Calculated properties

C22H30N4O12Zn3 [#2]
functional: r²SCAN+rVV10
energy spacing of the two uppermost valence bands: 0.54 eV

K3Nd2SbTe6 [C2/m]
functional: r²SCAN+rVV10 shifted to the HSE06 gap
remark: 4f levels left out
theoretical absorption edge offset above Eg: 0.12 eV
photon energy at which the direct absorption coefficient reaches 10 μm⁻¹: 2.51 eV
coefficient of direct absorption for 589 nm light: 0.00 per μm
ideal solar cell efficiency for a 0.5 μm thick absorber with direct absorption only: 12.4 %

VMoP2 [#26]
functional: DFT (r2SCAN)
magnetic moment: 0.00 Bohr magnetons per atom

CaYRhGa [#38]
functional: DFT (r2SCAN)
DOS(EF): 0.65 per eV per atom

Pd2Si [#189]
functional: DFT (r2SCAN)
Fermi-level DOS projected onto Pd 4d orbitals (per eV per Pd atom): 0.11
Fermi-level DOS projected onto Si 3p orbitals (per eV per Si atom): 0.25

ScTiSnC [P-3m1]
functional: DFT (r2SCAN)
5p orbital population per Sn atom (occupied states): 2.9
Sn 5p-band center vs. EF (occupied states): -3.00 eV
2p orbital population per C atom (occupied states): 3.4
C 2p-band center vs. EF (occupied states): -2.91 eV

CaMgHgCl6 [#163]
functional: r²SCAN+rVV10
5d orbital population per Hg atom (occupied states): 10
barycentre of the filled part of the Hg 5d band referenced to the valence band edge Ev: -4.96 eV
3p orbital population per Cl atom (occupied states): 5.7
barycentre of the filled part of the Cl 3p band referenced to the valence band edge Ev: -1.54 eV

Ag6In3Al [P21/m]
functional: DFT (r2SCAN)
average net Bader charge per Ag atom: -0.27 e
average net Bader charge per In atom: 0.23 e
average net Bader charge per Al atom: 0.94 e